Calculated properties

AuCu4Pd (F-43m, cubic) was studied in TM, where its ΔH_f equals -0.03 eV per atom.
Ca2ScNbO6 (R-3) was studied in r²SCAN, where its ΔH_f equals -3.40 eV per atom.
Within HSE, CoNbSi2 (P4/nmm, tetragonal) is found to have a ΔH_f of -0.47 eV per atom.
Within r²SCAN, AuCuTaZn (F-43m, cubic) is found to have a ΔH_f of 0.06 eV per atom.
BGa5InSb7 (R3m, rhombohedral) was studied in HSE, where its ΔH_f equals -0.06 eV per atom.
Within GGA-PBEsol, Pt3Ta2 (I4/mmm, tetragonal) is found to have a ΔH_f of -0.60 eV per atom.
BeS2Se3Zn4 (R3m, rhombohedral) was studied in MACE-MPA-0 (machine-learned potential), where its ΔH_f equals -0.73 eV per atom.
La2Ti4CoIr3 (Amm2) was studied in PET-OMat-S (machine-learned potential), where its ΔH_f equals -0.66 eV per atom.